First-principles data

## PtS2Se6Sn3, free-standing 2D crystal
HSE03 results
remark: doubtful
ionization potential: 6.36 eV

## CGeSiSn(11-20) in P3m1, 7.4 Å film
PBE results
ionization potential: 4.49 eV

## C2GeSi3(110) in C2221, 4.5 Å film
PBEsol results
ionization potential: 4.25 eV

## Sb2SnTe4 in R-3m, free-standing 2D crystal, 1 layer
LDA results
ionization potential: 5.16 eV